With DFT-r2SCAN, we obtain for InZr4Te8 (P-3m1) a net magnetic moment μ of 0.0 μB/atom. With r²SCAN+rVV10, we obtain for RuNiP6 (#12) a net magnetic moment μ of 0.0 μB/atom. With DFT-HSE06, we obtain for BaCuSiTe3 (Pc) a net magnetic moment μ of 0.0 μB/atom. Calculations on BiPd2Ba (#62) with DFT-r2SCAN yield a net magnetic moment μ of 0.0 μB/atom. With DFT-r2SCAN, we obtain for Co5O8 (F-43m) a net magnetic moment μ of 0.4 μB/atom. With r²SCAN+U, we obtain for CuFeO3 (P2/m) a net magnetic moment μ of 0.0 μB/atom. Calculations on Al2Cu4Ti3 (#164) with DFT-r2SCAN (remark: the magnetic order is undecided) yield a net magnetic moment μ of 0.0 μB/atom. With optB86b-vdW, we obtain for ScSe3 (Cmcm) a net magnetic moment μ of 0.0 μB/atom.